Computed values

Within r2SCAN shifted to the HSE06 gap, Li<sub>2</sub>NaPaS<sub>4</sub> (P2/m, No. 10) is found to have a refractive index at long wavelengths of 2.33, an electronic permittivity of 5.43, a refractive index at 589 nm of 2.49, a birefringence at long wavelengths of 0.248, a birefringence at 589 nm of 0.303 and an onset of direct absorption at 1 per μm of 2.88 eV.

Within r2SCAN, Y2RhAgC (P4/mmm) is found to have a field gradient Vzz (Y) of -15.0 ×10²¹ V/m², a field gradient's asymmetry (Y) of 0.41, a field gradient Vzz (Rh) of -19.2 ×10²¹ V/m², a field gradient's asymmetry (Rh) of 0.00, a field gradient Vzz (Ag) of -3.66 ×10²¹ V/m² and a field gradient's asymmetry (Ag) of 0.00.